Calculated properties

CsCoO2 [Cmce] / r²SCAN+U and HSE06 (remark: has imaginary modes) / highest polar longitudinal frequency: 818 cm-1
alphaII-vanadium oxyphosphate / r²SCAN and r²SCAN+rVV10 / highest polar longitudinal frequency: 1221 cm-1
Sm3GaO6 [Cmc21] / r2SCAN / highest polar longitudinal frequency: 668 cm-1
CuTaO3 [C2/m] / r2SCAN / highest polar longitudinal frequency: 955 cm-1
sodium ferrate(IV) [P-1, No. 2] / r²SCAN+U and HSE06 / highest polar longitudinal frequency: 732 cm-1
BaHfN2 [P4/nmm, No. 129] / r2SCAN / highest polar longitudinal frequency: 748 cm-1
Tm2O2(CN2) [P-3m1, No. 164] / r2SCAN / highest polar longitudinal frequency: 2240 cm-1
Ca2ZnMoO6 [P21/c, No. 14] / r2SCAN / highest polar longitudinal frequency: 753 cm-1
Mn2Sn3O8 [C2/m] / r²SCAN+U and HSE06 / highest polar longitudinal frequency: 678 cm-1
Cd4TeSe3 [Pmm2] / r²SCAN and r²SCAN+rVV10 / highest polar longitudinal frequency: 201 cm-1
antifluorite potassium selenide / r²SCAN and r²SCAN+rVV10 / highest polar longitudinal frequency: 173 cm-1
jeppeite (potassium hexatitanate) / r2SCAN / highest polar longitudinal frequency: 955 cm-1
strontium hydroxide iodide [Pnma, No. 62] / r2SCAN / highest polar longitudinal frequency: 3773 cm-1
Li5AlS4 [P21/m, No. 11] / r2SCAN / highest polar longitudinal frequency: 518 cm-1
La3VO6 [Cmc21] / r²SCAN+U and HSE06 / highest polar longitudinal frequency: 654 cm-1
InSiSe3 [P-31m, No. 162] / r²SCAN and r²SCAN+rVV10 / highest polar longitudinal frequency: 434 cm-1
SrCuPS4 [I-4, No. 82] / r²SCAN and r²SCAN+rVV10 / highest polar longitudinal frequency: 553 cm-1
Co3FeSe4 [Cm] / r²SCAN+U and HSE06 / highest polar longitudinal frequency: 274 cm-1
PtCrTaO6 [P42nm, No. 102] / PBEsol+U / highest polar longitudinal frequency: 819 cm-1
BaCrAsO6 [P312, No. 149] / r²SCAN+U and HSE06 / highest polar longitudinal frequency: 748 cm-1
Ba5SrTe6 [C2/m, No. 12] / r²SCAN and r²SCAN+rVV10 / highest polar longitudinal frequency: 145 cm-1
K3(B12H12)I [R-3m, No. 166] / r2SCAN (remark: has imaginary modes) / highest polar longitudinal frequency: 2600 cm-1
AlNb3(PO4)6 [R3, No. 146] / r2SCAN / highest polar longitudinal frequency: 1328 cm-1
tugtupite (Na4BeAlSi4O12Cl) / r2SCAN / highest polar longitudinal frequency: 1135 cm-1
Ca3HfZr2N6 [C2/m, No. 12] / r2SCAN / highest polar longitudinal frequency: 615 cm-1
K3(HF)2(HSO4)(SO4) [C2, No. 5] / r2SCAN / highest polar longitudinal frequency: 2913 cm-1
Y2AgBiO6 [R3, No. 146] / r2SCAN / highest polar longitudinal frequency: 595 cm-1
niobium oxide diiodide [C2, No. 5] / r²SCAN and r²SCAN+rVV10 / highest polar longitudinal frequency: 742 cm-1
hexagonal zinc telluride [P63mc, No. 186] / r²SCAN and r²SCAN+rVV10 / highest polar longitudinal frequency: 209 cm-1; vs expt.: ZnTe (zincblende, F-43m): zone-centre LO phonon = 210 cm⁻¹ (298 K)
gadolinium tantalate [P2/c, No. 13] / PBEsol / highest polar longitudinal frequency: 810 cm-1
boron carbide [Cm, No. 8] / r2SCAN / highest polar longitudinal frequency: 1651 cm-1
Sr2SmSbO6 [P21/c] / r2SCAN / highest polar longitudinal frequency: 701 cm-1